Simulation summary

## PbP (P-3m1, No. 164)
optB86b-vdW results
mean Fermi velocity: 7.665 10⁵ m/s

## TiMo2Ru (F-43m, No. 216), pressurized to 9 GPa
N12 results
mean Fermi velocity: 2.986 10⁵ m/s

## ZrGa2Ge (P4/mmm, No. 123)
MS-B86bl results
remark: doubtful
mean Fermi velocity: 6.775 10⁵ m/s

## moncheite (PtTe2)
r²SCAN+D3(BJ) results
remark: doubtful
mean Fermi velocity: 5.304 10⁵ m/s

## ScInAuAl (Pmmm)
PBEsol results
remark: doubtful
mean Fermi velocity: 6.757 10⁵ m/s

## Cu2GaSi (P4/mmm, No. 123), using the Ni2GaSi cell parameters
SCAN+rVV10 results
remark: doubtful
mean Fermi velocity: 8.905 10⁵ m/s

## LaIn2Al (P4/mmm)
SCAN results
remark: doubtful
mean Fermi velocity: 6.548 10⁵ m/s

## ScPt2In (P4/mmm)
r²SCAN+SOC results
remark: doubtful
mean Fermi velocity: 5.847 10⁵ m/s

## Sr2CuGa (R3m, No. 160)
HISS results
remark: doubtful
mean Fermi velocity: 3.903 10⁵ m/s

## WCu2Ni (Pmmm)
HSE06 results
remark: doubtful
mean Fermi velocity: 4.018 10⁵ m/s

## MgLuY (I4mm)
PBEsol results
mean Fermi velocity: 2.096 10⁵ m/s
Drude plasma energy (mean over directions): 3.125 eV
Drude plasma energy (in the basal plane): 3.497 eV
Drude plasma energy (along c): 2.200 eV
resistivity times mean free path, ρλ (mean over directions): 12.60 10⁻¹⁶ Ω m²
resistivity times mean free path, ρλ (in the basal plane): 10.06 10⁻¹⁶ Ω m²

## W3Mo (Fm-3m, No. 225)
PBEsol results
mean Fermi velocity: 5.606 10⁵ m/s
Drude plasma energy (mean over directions): 7.554 eV
resistivity times mean free path, ρλ (mean over directions): 7.994 10⁻¹⁶ Ω m²

## SrMgIrGa (R3m, No. 160), using the SrMgNiGa cell parameters
r2SCAN results
remark: doubtful
mean Fermi velocity: 4.752 10⁵ m/s

## La3Ge (Pm-3m, No. 221), using the La3Sn cell parameters
AM05 results
remark: doubtful
mean Fermi velocity: 3.344 10⁵ m/s

## Hf3Sn (Pm-3m, No. 221)
HSE06 results
mean Fermi velocity: 3.862 10⁵ m/s

## MoSi (P4/nmm, No. 129)
r²SCAN-L results
remark: doubtful
mean Fermi velocity: 4.090 10⁵ m/s

## Ir3In (Pm-3m, No. 221), using the Pt3In cell parameters
r²SCAN+SOC results
remark: doubtful
mean Fermi velocity: 2.739 10⁵ m/s

## Rh2CuV (Fm-3m, No. 225)
r2SCAN results
mean Fermi velocity: 2.867 10⁵ m/s

## L12 CrPt3 (Pm-3m, No. 221)
LDA results
remark: doubtful
mean Fermi velocity: 2.995 10⁵ m/s

## PtSb2 (Fm-3m, No. 225)
WC results
remark: doubtful
mean Fermi velocity: 7.254 10⁵ m/s

## hcp Co (P63/mmc)
AM05 results
remark: doubtful
mean Fermi velocity: 3.531 10⁵ m/s

## RhPtZnGa (Pmmm, No. 47)
r2SCAN results
remark: doubtful
mean Fermi velocity: 6.020 10⁵ m/s

## Ti3Te (Pm-3m, No. 221)
MS0 results
remark: doubtful
mean Fermi velocity: 2.536 10⁵ m/s

## MgZr2Ga (P4/mmm, No. 123)
MS2 results
remark: doubtful
mean Fermi velocity: 3.398 10⁵ m/s